Computed values

crystal	case	functional	remark	mean energy of the B p level in the valence band (above the valence band edge) [eV]	bottom of the B p level in the valence band (above the valence band edge) [eV]	top of the B p level in the valence band (above the valence band edge) [eV]	filling of the B p level in the valence band [%]	share on B of the B p level in the valence band [%]
3C-SiC (F-43m) with B on 6.25% of the C sites (3.0×10²¹ cm⁻³)	periodic array of neutral dopants, at the undoped r2SCAN lattice, no spin-orbit coupling	HSE06 on r2SCAN geometries	not checked against measurements	-0.90	-1.04	-0.77	100	27